Computed values

With r2SCAN meta-GGA, we obtain for the (210) surface of TiTc (Pm-3m) a surface energy per unit area of 2.82 J m-2.